According to HSE06, the (010) surface of YIr2B2 in Fddd (4.6 Å film) has a work function Φ of 4.5 eV.

According to PBEsol, vanadium incorporated on the Ta sublattice (site 3 of 3) in Mo4Ta5 in P-3m1 (1/20 substitution) has a ΔE_sub of 0.2 eV.

According to r2SCAN, Pt incorporated on the Co sublattice (14-fold site) in Al6Co5 in C2/m (1/15 substitution) has a DOS within ~0.4 eV of E_F of 0.389 states/eV per atom.

At the HSE06 level, a (100) slab of MnSiSr (ca. 10 Å thick, in the ordered crystal's own setting, outermost Sr sites occupied by Ca) shows a magnetic moment per atom of 1.1 μB/atom.

At the PET-OMat-S (machine-learned potential) level, a neutral Al-on-Ge antisite in Y3Al4Ge2 in P31m (27-atom cell, from the pure elements) shows a defect formation enthalpy ΔH_f of 0.7 eV.

According to PBEsol, ordered In0.6Ga0.4P in C2 has a min. optical phonon freq. at Γ (imag. as negative) of 80.08 1/cm.

At the r2SCAN level, CY3 in Immm shows a volume of 26 Å³/atom.

According to r²SCAN+rVV10, CrRh7 in Fm-3m has a DOS within ~0.4 eV of E_F of 1.078 states/eV per atom, a spin polarization near the Fermi level of 15.37 % and a highest spin moment of any atom of 2.952 μB.

According to HSE06, Ca incorporated on the Mg sublattice in Mg2RhSr in Cmcm (1/16 substitution) has a ΔE_sub of 0.4 eV.

According to rev-vdW-DF2, Nb incorporated on the W sublattice in MoS8Ta2W in P-6m2 (1/4 substitution) has a DOS within ~0.4 eV of E_F of 0.424 states/eV per atom.

According to r2SCAN, a two-dimensional (2D) nanosheet of SiSnTe3 in P-31m (2-layer) has a DOS within ~0.2 eV of E_F of 0.350 states/eV per atom.

At the r²SCAN-L level, Al4As6GaIn in Cm (remark: doubtful: it includes the strain energy of another functional's geometry) shows a mixing enthalpy with respect to Imm2 InAl2As3 and Imm2 GaAl2As3 of 3.662 meV/atom.

According to HSE03, ordered Zr0.8Ti0.2N (110) in I4/m (20.1-Å-thick slab) (remark: doubtful: it includes the strain energy of another functional's geometry) has a surface energy σ of 2.3 J/m^2.

According to HSE06, the (110) surface of MgNb2Ir3 in P4/mmm (8.3 Å film) (remark: doubtful: it includes the strain energy of another functional's geometry) has a surface energy σ of 2.4 J/m^2.

According to PBEsol+DMFT, Ti substituting for Cu in chalcopyrite CuAlS2 in I-42d (1 in 8) has a highest long-lived on-site d-electron moment in the paramagnetic (PM) phase of 2.588 μB and a largest instantaneous d-shell magnetic moment of 2.737 μB.

At the HISS level, perovskite O3TiY in Pnma shows a calculated highest occupied to lowest unoccupied eigenvalue gap of 3.497 eV and a highest spin moment of any atom of 0.759 μB. When it is measured, the ordered moment is 0.77 μB (powder, for Ti, low temperature, neutron diffraction).

According to HSE06, S incorporated on the F sublattice (site 3 of 4) in F6InTiTl in Cm (1/24 substitution) has a ΔE_sub of 4.1 eV.

At the PBEsol level, PbS2 in Pa-3 shows a formation energy of -0.3 eV per atom.

According to PBEsol, As2CaLi4 in C2/m has a lattice parameter along the a axis of 7.515 Å, a unit cell dimension b of 4.340 Å, a length of lattice vector c of 8.029 Å, a D_calc of 2.906 g/cm3, a mean distance to the closest neighbouring atom of 2.633 Å and an average bond length from As to its 10 closest atoms of 2.796 Å.

According to HISS, a two-dimensional (2D) nanosheet of Br6Li2Re in P-31m (2-layer) (remark: not the ground state) has a calculated energy gap of 3.5 eV.

According to BLYP, Mo substituting for Al in NiAs-type AlP in P63/mmc (1 in 24) has a DOS within ~0.4 eV of E_F of 0.203 states/eV per atom, a spin polarization near the Fermi level of 15.98 %, a net spin magnetic moment per cell of 2.413 μB and a highest spin moment of any atom of 1.595 μB.

At the MS-B86bl level, BaCu2Se2 (11-20) in P-3m1 (10.4-Å-thick slab) shows an IP of 3.2 eV.

According to HSE06, CuK2NbS4 in Fddd has a calculated largest E_g near the Fermi energy of 3.033 eV and a calculated highest occupied to lowest unoccupied eigenvalue gap of 3.033 eV.

According to r2SCAN, Te incorporated on the Ca sublattice in CaF2 in Fm-3m (1/8 substitution) has a net spin magnetic moment per cell of 2 μB and a highest spin moment of any atom of 0.649 μB.